Computed values

| Crystal | Symmetry | Case | Functional | Mean density of states in a window of roughly ±0.4 eV centred on E$_F$ [states/eV per atom] |
|---|---|---|---|---|
| BaMg2AgGe | I4mm | Sn substituting for Ge, 1 in 5 | LAK | 0.423 |